DFT results

At the hybrid DFT (HSE06) level, BaCaIr2N2 (space group P-4m2) (remark: doubtful: it includes the strain energy of another functional's geometry) shows a formation energy of -0.58 eV/atom. At the optB86b-vdW level, L21 MnPd2Ge shows a formation energy of -0.29 eV/atom.